Computed values

r2SCAN+rVV10 run on Pb2ThGe2O8 (R-3m) finished: total magnetic moment per atom = 0.00 μB per atom